Calculated properties

Calculations on the Ho-Co-In compound HoCoIn5 [#123] with r2SCAN yield an unscreened free-carrier plasma energy ħω_p of 4.41 eV, a smallest eigenvalue of the unscreened plasma frequency tensor of 3.52 eV, a lowest plasmon frequency of 12.59 eV, a solar energy absorption of an opaque layer of 39 %, a luminous transmittance T_lum for a 10 nm thin film of 12 % and a spectral extent of optical hyperbolicity of 0.00 eV.
Calculations on calcium scandium sulfide (CaSc5S6) [#12] with r2SCAN yield an unscreened free-carrier plasma energy ħω_p of 4.50 eV, a smallest eigenvalue of the unscreened plasma frequency tensor of 3.82 eV, a lowest plasmon frequency of 2.57 eV, a transparency bandwidth above the plasmon resonance of 0.98 eV, a localized surface plasmon resonance quality factor −ε_1/ε_2 at 633 nm of 2.2 and a solar energy absorption of an opaque layer of 32 %.
Calculations on yttrium gold silicide (Y2Au3Si) [#25] with r2SCAN yield an unscreened free-carrier plasma energy ħω_p of 4.69 eV, a smallest eigenvalue of the unscreened plasma frequency tensor of 3.57 eV, a lowest plasmon frequency of 12.16 eV, a localized surface plasmon resonance quality factor −ε_1/ε_2 at 633 nm of 0.22, a solar energy absorption of an opaque layer of 42 % and a luminous transmittance T_lum for a 10 nm thin film of 33 %.
With r2SCAN, we obtain for magnesium tantalum niobium nitride (Mg4Ta3NbN8) [#166] an unscreened free-carrier plasma energy ħω_p of 5.23 eV, a smallest eigenvalue of the unscreened plasma frequency tensor of 2.67 eV, a lowest plasmon frequency of 2.13 eV, a transparency bandwidth above the plasmon resonance of 0.37 eV, a solar energy absorption of an opaque layer of 48 % and a luminous transmittance T_lum for a 10 nm thin film of 91 %.
With r2SCAN, we obtain for the Au-Zn compound Au8Zn [#139] an unscreened free-carrier plasma energy ħω_p of 7.79 eV, a smallest eigenvalue of the unscreened plasma frequency tensor of 7.73 eV, a localized surface plasmon resonance quality factor −ε_1/ε_2 at 633 nm of 3.9, a solar energy absorption of an opaque layer of 20 %, a luminous transmittance T_lum for a 10 nm thin film of 57 % and a spectral extent of optical hyperbolicity of 0.00 eV.
With r2SCAN, we obtain for strontium nickel tin germanide (Sr2Ni4Sn3Ge) [#115] an unscreened free-carrier plasma energy ħω_p of 4.45 eV, a smallest eigenvalue of the unscreened plasma frequency tensor of 3.02 eV, a lowest plasmon frequency of 12.88 eV, a localized surface plasmon resonance quality factor −ε_1/ε_2 at 633 nm of 0.66, a solar energy absorption of an opaque layer of 38 % and a luminous transmittance T_lum for a 10 nm thin film of 44 %.
Calculations on CaCu2GeSi [#107] with r2SCAN yield an unscreened free-carrier plasma energy ħω_p of 5.93 eV, a smallest eigenvalue of the unscreened plasma frequency tensor of 5.50 eV, a lowest plasmon frequency of 14.92 eV, a solar energy absorption of an opaque layer of 43 %, a luminous transmittance T_lum for a 10 nm thin film of 44 % and a spectral extent of optical hyperbolicity of 0.00 eV.
With r2SCAN, we obtain for indium tin sulfide (InSn2S3) [#71] an unscreened free-carrier plasma energy ħω_p of 3.26 eV, a smallest eigenvalue of the unscreened plasma frequency tensor of 2.97 eV, a lowest plasmon frequency of 15.51 eV, an interband absorption edge of 0.67 eV, a solar energy absorption of an opaque layer of 53 % and a luminous transmittance T_lum for a 10 nm thin film of 23 %.
With r²SCAN+rVV10, we obtain for BaPdAuSb2 [P21/m] an unscreened free-carrier plasma energy ħω_p of 3.83 eV, a smallest eigenvalue of the unscreened plasma frequency tensor of 2.83 eV, a lowest plasmon frequency of 11.85 eV, a localized surface plasmon resonance quality factor −ε_1/ε_2 at 633 nm of 0.01, a solar energy absorption of an opaque layer of 44 % and a luminous transmittance T_lum for a 10 nm thin film of 38 %.
Calculations on the Ba-Ca-Zn compound Ba2CaZn [#123] with r2SCAN yield an unscreened free-carrier plasma energy ħω_p of 3.13 eV, a smallest eigenvalue of the unscreened plasma frequency tensor of 2.92 eV, a lowest plasmon frequency of 7.69 eV, a localized surface plasmon resonance quality factor −ε_1/ε_2 at 633 nm of 1.0, a solar energy absorption of an opaque layer of 39 % and a luminous transmittance T_lum for a 10 nm thin film of 51 %.
With r2SCAN, we obtain for ordered Ba0.5Ca0.5Au [#194] an unscreened free-carrier plasma energy ħω_p of 3.31 eV, a smallest eigenvalue of the unscreened plasma frequency tensor of 2.84 eV, a lowest plasmon frequency of 6.96 eV, a localized surface plasmon resonance quality factor −ε_1/ε_2 at 633 nm of 0.73, a solar energy absorption of an opaque layer of 44 % and a luminous transmittance T_lum for a 10 nm thin film of 49 %.
Calculations on the Ba-Pd compound Ba4Pd3 [#166] with r2SCAN yield an unscreened free-carrier plasma energy ħω_p of 2.50 eV, a smallest eigenvalue of the unscreened plasma frequency tensor of 2.29 eV, a lowest plasmon frequency of 8.20 eV, a solar energy absorption of an opaque layer of 53 %, a luminous transmittance T_lum for a 10 nm thin film of 37 % and a spectral extent of optical hyperbolicity of 0.00 eV.